First-principles data

- ordered In0.5Ga0.5S in Pmn21: DFT-PBEsol enthalpy of formation -0.6 eV atom⁻¹
- rock-salt barium monotelluride: PBE+rVV10L (remark: doubtful: it includes the strain energy of another functional's geometry) enthalpy of formation -1.8 eV atom⁻¹ [lab value: formation enthalpy -64.4 kcal/mol (298 K)]
- ordered SnSe0.25S0.75 in Pm-3m: DFT-r2SCAN (remark: doubtful: it includes the strain energy of another functional's geometry) enthalpy of formation -0.4 eV atom⁻¹
- KBa3 in P63/mmc: PET-MAD-S 1.6 (machine-learned potential) enthalpy of formation 0.1 eV atom⁻¹
- lead zirconate titanate 50/50 (Pb2ZrTiO6) in Pmm2: DFT-r2SCAN (remark: doubtful: it includes the strain energy of another functional's geometry) enthalpy of formation -2.7 eV atom⁻¹
- IrCoGeSi in P21: MACE-MPA-0 (machine-learned potential) enthalpy of formation -0.4 eV atom⁻¹
- MgCdZn3Se5 in R3m: PBE+D3(BJ) (remark: doubtful: it includes the strain energy of another functional's geometry) enthalpy of formation -0.7 eV atom⁻¹
- cinnabar-type cadmium(II) telluride: PBE+D3 (remark: doubtful: it includes the strain energy of another functional's geometry) enthalpy of formation -0.3 eV atom⁻¹ [lab value: CdTe (F-43m): formation enthalpy -92 kJ/mol (298 K)]